According to r2SCAN, IrNi2Pt3 [Cmmm, no. 65] has an atomic volume of 13.7 A^3/atom.

According to r2SCAN, MnPdZn2 [I4/mmm] has an atomic volume of 14.2 A^3/atom.